formula, symmetry, functional, shear modulus μ [GPa], Young's modulus E [GPa]
tetragonal Pt8Ti, #139, DFT (r2SCAN), 91, 245
monoclinic Sb2As3Se9, #14, r²SCAN+rVV10, 11, 28
MgGaAlS4, Pnma, DFT (r2SCAN), 39, 98
monoclinic Pt2Rh5, #12, DFT (r2SCAN), 141, 363
rhombohedral SnSi3Te4, #160, r²SCAN+rVV10, 27, 64
orthorhombic Zr2Ca3O7, #36, DFT (r2SCAN), 74, 189
tetragonal W2Si, #140, DFT (r2SCAN), 145, 375
hexagonal Fe4GdB, #191, DFT (r2SCAN), 85, 213
orthorhombic ZnLa2O4, #64, r²SCAN+rVV10, 65, 169
orthorhombic VCdCuO4, #63, r²SCAN+U+rVV10, 36, 100
tetragonal VMg2O3, #139, r²SCAN+U, 125, 303
BaAg2SnSe4, Ama2, DFT (r2SCAN), 16, 41
Ba8Gd4Cu12O27, C2/m, r²SCAN+U, 55, 142
ErMnAl, Imma, DFT (r2SCAN), 55, 131
triclinic SnZnCu2TeSe3, #1, DFT (r2SCAN), 26, 69
Ti2SbO2, I4/mmm, DFT (r2SCAN), 53, 137
Ta2NbAu2, I4/mmm, DFT (r2SCAN), 71, 190
tetragonal InTi2, #139, DFT (r2SCAN), 43, 114
FeCo3Al2, P4/mmm, DFT (r2SCAN), 125, 307
rhombohedral Al2Nb5C3, #166, DFT (PBEsol), 135, 331
tetragonal ZnLi3, #139, r²SCAN+rVV10, 11, 29
tetragonal PtMo, #123, DFT (r2SCAN), 160, 404
Ti3GaC4, Pm-3m, DFT (PBEsol), 146, 364
monoclinic Ir2La5, #15, DFT (r2SCAN), 13, 36
triclinic nickel metavanadate, -, r²SCAN+U+rVV10, 64, 162
orthorhombic CuY2Ge4, #38, r²SCAN+rVV10, 55, 137
Ni2PtB, Cmcm, DFT (r2SCAN), 67, 184
ScPt2Si, Cmcm, DFT (r2SCAN), 78, 206
monoclinic Pb3Sr2O8, #12, DFT (r2SCAN), 35, 93
Zr(SO4)2, Pnma, DFT (r2SCAN), 41, 106
LaMnPN, P4/nmm, DFT (r2SCAN), 96, 241
alpha-Ga4GeO8, -, DFT (r2SCAN), 82, 214